According to r²SCAN, a CsCl-type HfRu(110) slab (11.3 Å thick film) (remark: doubtful: it includes the strain energy of another functional's geometry) has a surface energy per unit area of 2.52 J/m2.